uncovered (111) face of iridium, surface Ir atom (bonded to 9 Ir, and to S of the adsorbate; 0.1 Å above the adsorbate-free surface's top heavy atom) beside intact adsorbed BuSH, adsorption density 0.98 nm⁻² | RPBE ΔSCF on r2SCAN+rVV10 geometries (remark: its lab check passed, but had no case like this) | core-level Ir 4f7/2 binding energy (from the Fermi level, calibrated to one measured line): 60.67 eV | core-level Ir 4f7/2 binding-energy shift (relative to the substrate's own line): -0.13 eV